First-principles data

| crystal | case | functional | remark | initial-state In 1s core-level shift (CLS) from the mean In binding energy in the defect-free film [eV] | initial-state In 1s core-level shift (CLS) from the same atom's binding energy in the pristine structure [eV] |
|---|---|---|---|---|---|
| amorphous In$_{2}$O$_{3}$ | In atom (bonded to 6 O; 3.82 Å from the defect) at interstitial H (charge -1; as a hydroxyl; nearest metals In at 2.4 Å, In at 2.5 Å, In at 2.6 Å, In at 2.8 Å and In at 3.1 Å) | DFT (r2SCAN) | not checked against measurements; a learned potential made the glass; the structure isn't a minimum in HSE06; metals trap two of the electrons, and in HSE06 such forms are almost never as stable as charge +1; includes a lasting rearrangement of the glass; without the cell's charged background, about 0.2 eV higher per unit of positive charge; with the core hole its sign may differ | -0.13 | 0.25 |
| amorphous InGaZnO$_{4}$ | In atom (bonded to 5 O; to 6 O without the defect; 3.03 Å from the defect) at an O vacancy holding one H (charge -1; as H on metal; the missing O was bonded to 3 In and 1 Zn; nearest metals Zn at 1.5 Å, Zn at 1.7 Å, Zn at 1.8 Å, Zn at 2.4 Å and Zn at 3.2 Å) | DFT (r2SCAN) | not checked against measurements; a learned potential made the glass; metals trap two of the electrons, and in HSE06 such forms are almost never as stable as charge +1; includes a lasting rearrangement of the glass; without the cell's charged background, about 0.2 eV higher per unit of positive charge; with the core hole its sign may differ | -0.03 | 0.06 |
| amorphous indium gallium zinc oxide with an atomic ratio of In:Ga:Zn = 2:1:2 | In atom (with a share of the trapped electrons; neighbours O at 2.20, 2.24, 2.24, 2.32 and 2.39 Å; nearest metal Zn at 2.87 Å; 1.86 Å from the defect) at an O vacancy (charge 0; the missing O was bonded to 2 In, 1 Ga and 1 Zn; nearest metals Zn at 1.5 Å, In at 1.9 Å, Ga at 2.5 Å, In at 2.6 Å and Zn at 3.1 Å) | DFT (r2SCAN) | not checked against measurements; a learned potential made the glass; with the core hole its sign may differ | 0.41 | 0.24 |
| amorphous indium gallium zinc oxide with an atomic ratio of In:Ga:Zn = 2:1:1 | In atom (bonded to 4 O; to 6 O without the defect; 3.35 Å from the defect) at interstitial H (charge -1; as a hydroxyl; nearest metals Zn at 2.5 Å, Zn at 2.6 Å, In at 2.6 Å, In at 2.8 Å and Ga at 2.8 Å) | DFT (r2SCAN) | not checked against measurements; a learned potential made the glass; metals trap two of the electrons, and in HSE06 such forms are almost never as stable as charge +1; includes a lasting rearrangement of the glass; without the cell's charged background, about 0.2 eV higher per unit of positive charge; with the core hole its sign may differ | 0.43 | 0.66 |
| amorphous indium gallium zinc oxide with an atomic ratio of In:Ga:Zn = 5:1:6 | In atom (bonded to 5 O; 3.60 Å from the defect) at an O vacancy (charge +2; the missing O was bonded to 2 In and 1 Zn; nearest metals Zn at 2.1 Å, In at 2.4 Å, In at 2.4 Å, Zn at 3.0 Å and In at 3.3 Å) | DFT (r2SCAN) | not checked against measurements; a learned potential made the glass; includes a lasting rearrangement of the glass; without the cell's charged background, about 0.2 eV higher per unit of positive charge; with the core hole its sign may differ | 0.14 | 0.15 |
| non-crystalline In-Ga oxide of metal composition In:Ga = 3:1 | In atom (with a share of the trapped electrons; neighbours O at 2.11, 2.17, 2.28 and 2.58 Å; nearest metal In at 2.79 Å; 2.97 Å from the defect) at an O vacancy holding one H (charge -1; as H on metal; the missing O was bonded to 3 In and 1 Ga; nearest metals Ga at 1.6 Å, In at 2.3 Å, In at 2.6 Å, In at 3.0 Å and In at 3.6 Å) | DFT (r2SCAN) | not checked against measurements; a learned potential made the glass; it may ionize in a larger cell; metals trap two of the electrons, and in HSE06 such forms are almost never as stable as charge +1; without the cell's charged background, about 0.2 eV higher per unit of positive charge; with the core hole its sign may differ | 0.28 | -0.33 |
| amorphous indium gallium zinc oxide with an atomic ratio of In:Ga:Zn = 1:1:2 | In atom (neighbours O at 2.09, 2.12, 2.14 and 2.20 Å; H at 1.85 Å; nearest metal Zn at 2.97 Å; 1.85 Å from the defect) at an O vacancy holding one H (charge +1; as H on metal; the missing O was bonded to 1 In, 1 Ga and 2 Zn; nearest metals Zn at 1.6 Å, In at 2.0 Å, Ga at 2.5 Å, Zn at 3.1 Å and Zn at 3.3 Å) | DFT (r2SCAN) | not checked against measurements; a learned potential made the glass; includes a lasting rearrangement of the glass; without the cell's charged background, about 0.2 eV higher per unit of positive charge; with the core hole its sign may differ | 0.12 | 0.20 |
| amorphous In-Ga-Zn oxide (In:Ga:Zn = 2:3:1) | In atom (bonded to 5 O; 3.86 Å from the defect) at an O vacancy (charge +2; the missing O was bonded to 2 In, 1 Ga and 1 Zn; nearest metals Ga at 1.7 Å, Zn at 2.1 Å, In at 2.4 Å, In at 2.5 Å and In at 3.5 Å) | DFT (r2SCAN) | not checked against measurements; a learned potential made the glass; includes a lasting rearrangement of the glass; without the cell's charged background, about 0.2 eV higher per unit of positive charge; with the core hole its sign may differ | 0.23 | 0.27 |
| amorphous indium gallium zinc oxide with an atomic ratio of In:Ga:Zn = 1:2:1 | In atom (bonded to 6 O; 3.99 Å from the defect) at interstitial H (charge -1; as H on metal; nearest metals Zn at 1.7 Å, In at 2.0 Å, In at 2.6 Å, Zn at 3.0 Å and Ga at 3.1 Å) | DFT (r2SCAN) | not checked against measurements; a learned potential made the glass; usually not the lowest form at this charge; without the cell's charged background, about 0.2 eV higher per unit of positive charge; with the core hole its sign may differ | -0.02 | -0.08 |
| non-crystalline In-Ga oxide of metal composition In:Ga = 2:1 | In atom (with a share of the trapped electrons; neighbours O at 2.15, 2.23, 2.24, 2.27 and 2.31 Å; nearest metal In at 2.79 Å; 1.99 Å from the defect) at an O vacancy (charge 0; the missing O was bonded to 3 In and 1 Ga; nearest metals In at 1.7 Å, In at 2.0 Å, Ga at 2.2 Å, In at 2.7 Å and Ga at 3.3 Å) | DFT (r2SCAN) | not checked against measurements; a learned potential made the glass; includes a lasting rearrangement of the glass; with the core hole its sign may differ | 0.51 | 0.49 |
| non-crystalline In-Zn oxide of metal composition In:Zn = 5:1 | In atom (with a share of the trapped electrons; neighbours O at 2.12, 2.16 and 2.19 Å; nearest metal Zn at 2.78 Å; 2.99 Å from the defect) at interstitial H (charge -1; as a hydroxyl; nearest metals Zn at 2.5 Å, In at 2.6 Å, In at 2.8 Å, In at 2.9 Å and In at 2.9 Å) | DFT (r2SCAN) | not checked against measurements; a learned potential made the glass; it may ionize in a larger cell; metals trap two of the electrons, and in HSE06 such forms are almost never as stable as charge +1; includes a lasting rearrangement of the glass; without the cell's charged background, about 0.2 eV higher per unit of positive charge; with the core hole its sign may differ | 0.06 | 0.16 |
| amorphous In-Ga-Zn oxide (In:Ga:Zn = 1:4:1) | In atom (bonded to 5 O; 3.34 Å from the defect) at an O vacancy (charge +2; the missing O was bonded to 1 In and 2 Ga; nearest metals In at 2.2 Å, Ga at 2.7 Å, Ga at 2.8 Å, In at 3.3 Å and Ga at 3.5 Å) | DFT (r2SCAN) | not checked against measurements; a learned potential made the glass; without the cell's charged background, about 0.2 eV higher per unit of positive charge; with the core hole its sign may differ | 0.44 | 0.08 |